* Ag3Al (P4/mmm, no. 123), V(Al)^0, supercell of 32 atoms: GGA-PBEsol mean density of states in a window of roughly ±0.4 eV centred on EF 0.280 states/eV per atom
* Nb6SeS (Pm-3): MS-PBEl mean density of states in a window of roughly ±0.4 eV centred on EF 0.540 states/eV per atom
* PtPd3Se8 (C2/m), neutral Pt interstitial, 36-atom cell: optB88-vdW mean density of states in a window of roughly ±0.4 eV centred on EF 0.375 states/eV per atom
* Co7RhZn4B4 (P1): HSE mean density of states in a window of roughly ±0.4 eV centred on EF 0.345 states/eV per atom
* Ag2Al (Cm, no. 8), V(Ag)^0 (site 3 of 4), supercell of 36 atoms: HSE mean density of states in a window of roughly ±0.4 eV centred on EF 0.245 states/eV per atom
* Ca2AgAl7 (P4mm, no. 99): DFT-LDA mean density of states in a window of roughly ±0.4 eV centred on EF 0.271 states/eV per atom
* Pt2Cu3Al4 (P2/m, no. 10), B(i)^0, supercell of 36 atoms: SG4 mean density of states in a window of roughly ±0.4 eV centred on EF 0.357 states/eV per atom
* ScZrSi (P-62m, no. 189), Zr(Si)^0 (next to 6 Sc and 3 Zr), supercell of 27 atoms: DFT-LDA mean density of states in a window of roughly ±0.4 eV centred on EF 0.976 states/eV per atom
* Y4SiAsS2 (P2/m, no. 10), Ge(Si), substitution level 1/4: GGA-PBEsol (remark: doubtful) mean density of states in a window of roughly ±0.4 eV centred on EF 0.242 states/eV per atom
* La6Pd13Zn4 (Im-3m, no. 229), Pt(Pd) (6-fold site), substitution level 1/26: HISS mean density of states in a window of roughly ±0.4 eV centred on EF 0.315 states/eV per atom
* ScIrBi (F-43m, no. 216), V(Ir)^0, supercell of 24 atoms: GGA-PBEsol mean density of states in a window of roughly ±0.4 eV centred on EF 0.775 states/eV per atom
* WPt2Ge3 (Pmc21, no. 26), Pt(Ge)^0 (next to 2 Pt and 4 W), supercell of 24 atoms: HSE mean density of states in a window of roughly ±0.4 eV centred on EF 0.291 states/eV per atom